Simulation summary

* Ga3Pt2Sc3, film, in (10-10) orientation,, ca. 12 Å thick, in the ordered crystal's own setting: rev-vdW-DF2 density of states within about 0.2 eV of the Fermi energy 0.550 states/eV per atom
* orthorhombic ordered Hf0.2Ti0.8N [Immm], (0 1 0) facet, 4.3 Å slab: DFT (r2SCAN) density of states within about 0.2 eV of the Fermi energy 0.611 states/eV per atom
* MgRhSi2 [Cmcm], (010) surface, 17.9 Å film: HSE12s density of states within about 0.2 eV of the Fermi energy 0.196 states/eV per atom
* FePd5 [Cmmm], (010) surface, 17.2 Å film: DFT-PBEsol density of states within about 0.2 eV of the Fermi energy 0.935 states/eV per atom, spin polarization around the Fermi energy -33.03 %, maximum site-projected spin moment 3.348 μ_B
* monoclinic Nb5Ta6 [C2/m], (1 0 0) facet, 17.6 Å slab: DFT-PBEsol density of states within about 0.2 eV of the Fermi energy 1.286 states/eV per atom
* Y5AuSe4 [I4/m]: N12 density of states within about 0.2 eV of the Fermi energy 0.365 states/eV per atom
* Zn2SrAs2, film, in (100) orientation,, ca. 8 Å thick, in the ordered crystal's own setting, outermost As sites occupied by Bi: DFT (r2SCAN) density of states within about 0.2 eV of the Fermi energy 0.393 states/eV per atom
* rhombohedral Sb3Se4 [R-3m]: HSE06+D3(BJ) density of states within about 0.2 eV of the Fermi energy 0.369 states/eV per atom
* monoclinic Y4CTe2 [C2/m]: DFT (r2SCAN) (remark: doubtful: the average over energy may be far from the value at the Fermi level itself, and can even change the other way) density of states within about 0.2 eV of the Fermi energy 0.523 states/eV per atom
* CoCu2Al4 [Cm], (010) surface, 6.9 Å film: DFT (r2SCAN) density of states within about 0.2 eV of the Fermi energy 0.506 states/eV per atom
* AuPd2Sc3Mg3, film, in (10-10) orientation,, ca. 12 Å thick, in the ordered crystal's own setting, outermost Mg sites occupied by Ca: DFT-PBEsol density of states within about 0.2 eV of the Fermi energy 0.900 states/eV per atom
* CoZrHfAs, film, in (100) orientation,, ca. 10 Å thick, in the ordered crystal's own setting, outermost As sites occupied by Sb: DFT-PBEsol density of states within about 0.2 eV of the Fermi energy 0.798 states/eV per atom
* tetragonal Al5Ir4Nb [P4/mmm], (1 0 1) facet, 8.7 Å slab: rVV10 density of states within about 0.2 eV of the Fermi energy 0.431 states/eV per atom
* Ti2Nb2C3N [R-3m], (11-20) surface, 4.6 Å film: DFT-PBEsol density of states within about 0.2 eV of the Fermi energy 0.535 states/eV per atom
* Ag3Pt2, film, in (110) orientation,, film thickness ~9 Å, {210}-oriented with respect to the parent cubic axes: DFT (r2SCAN) density of states within about 0.2 eV of the Fermi energy 0.534 states/eV per atom
* Co4Fe3, film, in (001) orientation,, t_film ≈ 10 Å, surface ∥ parent {100}_cubic, outermost Co → Ni: hybrid DFT (HSE06) (remark: doubtful: the cells may be in different spin or electronic states, so their differences needn't come from the stated change) density of states within about 0.2 eV of the Fermi energy 0.210 states/eV per atom, spin polarization around the Fermi energy 16.74 %, maximum site-projected spin moment 3.386 μ_B